HISS run on fluorine substituting for oxygen in amorphous indium gallium oxide with In:Ga = 2:1, on O site, pre-defect bond distances to Ga/In/In = 1.81/2.14/2.28 Å (remark: a learned potential made the glass; not checked against measurements; one site in one model) finished: Fermi level, counted upwards from the conduction band minimum, at which the ion takes two electrons and parts into a neutral O vacancy and a distant ion (charge +1) = 0.63 eV
DD-PBE0 on HSE06 geometries run on monoclinic zirconium(IV) oxide, Nb–O defect pair (Nb_Zr–O_i), charge 0, spin 1/2, about C1 symmetry, nucleus: Zr with 7 O at 2.06 to 2.30 Å, 3.13 Å from the atom with the most spin (remark: this charge is never the stable one) finished: net spin on the atom (in its Voronoi cell) = -0.008 electrons
rev-vdW-DF2 run on clean Ru(0001), ordered monolayer of the amine C18H39N (R-NH2 → RNH2*, R = octadecyl), Γ = 5.29 molecules nm⁻², 1/cell (remark: this kind of calculation missed its lab check; such tilts were far too large) finished: tilt of the tails from the surface normal = 2 degrees
r²SCAN run on tin at the Σ5 (001) twist grain boundary in face-centered cubic rhodium, 0.72 nm² per solute atom (remark: only its sign was checked against measurements) finished: Rice-Wang change in the work of separation per solute atom (negative if embrittling) (solute at its most stable site on either fracture surface) = -0.95 eV, change in the work of separation per area (solute at its most stable site on either fracture surface) = -0.21 J/m²